First-principles data

Na5P3O10·6H2O (P-1, #2) was studied in r²SCAN+rVV10, where its self-trapped hole level depth equals 2.67 eV and its hole self-trapping energy equals 1.167 eV.
Within r²SCAN, inverse spinel dizinc stannate (Imma, #74) is found to have a self-trapped hole level depth of 0.95 eV and a hole self-trapping energy of 0.284 eV.
Within r²SCAN, Al2Sn2O7 (C2/c, #15) is found to have a self-trapped hole level depth of 2.10 eV and a hole self-trapping energy of 0.829 eV.
Na8Al6Si6O25 (R3, #146) was studied in r²SCAN, where its self-trapped hole level depth equals 2.11 eV and its hole self-trapping energy equals 1.058 eV.
dicalcium stannate (Ca2SnO4) (Pbam, #55) was studied in r²SCAN+rVV10, where its self-trapped hole level depth equals 1.53 eV and its hole self-trapping energy equals 0.55 eV.
Within r²SCAN, PbGaO(BO3) (Pnma, #62) is found to have a self-trapped hole level depth of 1.01 eV and a hole self-trapping energy of 0.275 eV.
RbCO2N6 (P-1, #2) was studied in r²SCAN, where its self-trapped hole level depth equals 1.38 eV and its hole self-trapping energy equals 0.497 eV.
Bi6MoO12 (R-3, #148) was studied in r²SCAN, where its self-trapped hole level depth equals 1.15 eV and its hole self-trapping energy equals 0.31 eV.
Within r²SCAN, Ba2Sb2O7 (P-1, #2) is found to have a self-trapped hole level depth of 2.45 eV and a hole self-trapping energy of 1.077 eV.
Within r²SCAN+rVV10, CsSb2F7 (C2/c) is found to have a self-trapped hole level depth of 3.08 eV and a hole self-trapping energy of 1.216 eV.
BaGa4O7 (C2/c) was studied in r²SCAN, where its self-trapped hole level depth equals 2.12 eV and its hole self-trapping energy equals 0.80 eV.
Ag(C4H6N2S)(NO3) (P-1, #2) was studied in r²SCAN+rVV10, where its self-trapped hole level depth equals 1.75 eV and its hole self-trapping energy equals 0.802 eV.
Within r²SCAN, BiAl(BO3)2 (C2) is found to have a self-trapped hole level depth of 2.42 eV and a hole self-trapping energy of 0.852 eV.
Within r²SCAN, BiTa7O19 (P-6c2, #188) is found to have a self-trapped hole level depth of 1.82 eV and a hole self-trapping energy of 0.617 eV.
Within r²SCAN, strontium metasilicate (SrSiO3) (Pm-3m, #221) is found to have a self-trapped hole level depth of 1.36 eV and a hole self-trapping energy of 0.32 eV.
Sm2O2Te (I4/mmm, #139) was studied in r²SCAN, where its self-trapped hole level depth equals 0.63 eV and its hole self-trapping energy equals 0.025 eV.
Within r²SCAN, Sr12Al14O33 (I-4) is found to have a self-trapped hole level depth of 2.43 eV and a hole self-trapping energy of 1.18 eV.
Within r²SCAN, Li3Zn2SbO6 (C2/m, #12) is found to have a self-trapped hole level depth of 1.74 eV and a hole self-trapping energy of 0.66 eV.
ordered Zr0.75Ti0.25O2 (I-42m, #121) was studied in r²SCAN, where its self-trapped hole level depth equals 1.48 eV, its hole self-trapping energy equals 0.44 eV and its STH level depth on oxygen equals 1.48 eV.
Within r²SCAN, LiLa(CN2)2 (P21/m, #11) is found to have a self-trapped hole level depth of 1.12 eV and a hole self-trapping energy of 0.36 eV.
Cs3Mg2Cl7 (I4/mmm, #139) was studied in r²SCAN+rVV10, where its self-trapped hole level depth equals 2.46 eV, its hole self-trapping energy equals 0.79 eV and its activation energy for hole hopping equals 0.296 eV.
DyHfF7 (P21) was studied in r²SCAN, where its self-trapped hole level depth equals 4.41 eV, its hole self-trapping energy equals 2.07 eV and its activation energy for hole hopping equals 0.04 eV.
Ba3Sc2O6 (I4/mmm) was studied in r²SCAN, where its self-trapped hole level depth equals 1.03 eV, its hole self-trapping energy equals 0.30 eV and its STH level depth on oxygen equals 1.03 eV.
Within r²SCAN, Bi2Ti4O11 (C2/m) is found to have a self-trapped hole level depth of 0.91 eV, a hole self-trapping energy of 0.17 eV and a STH level depth on oxygen of 0.91 eV.
α-lithium boronitride was studied in r²SCAN, where its self-trapped hole level depth equals 1.15 eV and its hole self-trapping energy equals 0.271 eV.
Within r²SCAN+rVV10, titanium(IV) carbonate (Ti(CO3)2) (P21/c, #14) is found to have a self-trapped hole level depth of 1.92 eV and a hole self-trapping energy of 0.72 eV.
NaInO2 (R-3m) was studied in r²SCAN, where its self-trapped hole level depth equals 1.26 eV and its hole self-trapping energy equals 0.39 eV.
Cs2Li3GaO4 (Ibam, #72) was studied in r²SCAN, where its self-trapped hole level depth equals 1.95 eV and its hole self-trapping energy equals 0.738 eV.
Within r²SCAN, Y2O2(O2) (C2/m) is found to have a self-trapped hole level depth of 2.08 eV and a hole self-trapping energy of 0.814 eV.
Within r²SCAN, clinopyroxene MgGeO3 (C2/c) is found to have a self-trapped hole level depth of 2.00 eV and a hole self-trapping energy of 0.70 eV.
PrHf2F11 (Ibam) was studied in r²SCAN, where its self-trapped hole level depth equals 4.82 eV and its hole self-trapping energy equals 1.94 eV.
AgSbTeO2F6 (P21/c, #14) was studied in r²SCAN, where its self-trapped hole level depth equals 1.98 eV, its hole self-trapping energy equals 1.01 eV and its activation energy for hole hopping equals 0.162 eV.